Computed values

Compound; Space group; Theory; Result
Tl2Ba(CO3)2; R-3m, no. 166; r2SCAN shifted to the HSE06 gap; "real part of the refractive index at 589 nm with the electric field perpendicular to c 1.95; refractive index n in the crystallographic c direction at λ = 589 nm 1.76"
BP2H5; P1, no. 1; r2SCAN+rVV10 shifted to the HSE06 gap; "refractive index (589 nm, nearly ⊥ ab plane) 1.93; refractive index at 589 nm in a direction 11° from the b axis 2.03; n(589 nm) at 23° from the a axis 2.18"
FePaV2O8; Cm, no. 8; r2SCAN+U shifted to the HSE06 gap; "refractive index at 589 nm for light polarized along b 2.22; n(589 nm) at 12° from the a axis 2.22; refractive index at 589 nm at 14° to the c axis 2.43"
SnH2I2; C2/m; r2SCAN+rVV10 shifted to the HSE06 gap; "refractive index at 589 nm at 47° to the c axis 2.23; refractive index at 589 nm for light polarized along b 2.35; n(589 nm) at 25° from the a axis 2.53"
CaRhF6; P312, no. 149; r2SCAN shifted to the HSE06 gap; "real part of the refractive index at 589 nm with the electric field perpendicular to c 1.70; refractive index n in the crystallographic c direction at λ = 589 nm 1.69"
Ba2(ClO2)4·7H2O; C2/c, no. 15; r2SCAN+rVV10 shifted to the HSE06 gap; "refractive index at 589 nm at 54° to the c axis 1.62; refractive index at 589 nm for light polarized along b 1.66; n(589 nm) at 36° from the a axis 1.72"
Ba2SrSc2O6; I4/mmm, no. 139; r2SCAN shifted to the HSE06 gap; "real part of the refractive index at 589 nm with the electric field perpendicular to c 1.97; refractive index n in the crystallographic c direction at λ = 589 nm 2.00"
K2CdFeO4; I-4, no. 82; r2SCAN+U shifted to the HSE06 gap; "real part of the refractive index at 589 nm with the electric field perpendicular to c 2.21; refractive index n in the crystallographic c direction at λ = 589 nm 1.90"